First-principles data

According to harmonic transition-state theory on rev-vdW-DF2, the reaction AlH3(N(CH3)3)* → AlH2(N(CH3)3)* + H* on Ir(111) precovered with 11.6 Al per nm² (1.03 nm² surface supercell) (remark: this method missed its lab check on clean surfaces' barriers; the surface itself rearranges; the search may have missed a lower arrangement of the layer; no saddle, as the path falls straight to the products; may be too fast, as any rise to the separated fragments isn't counted) has a log10 of the reaction probability per incident gas molecule at 300 °C of 0.0.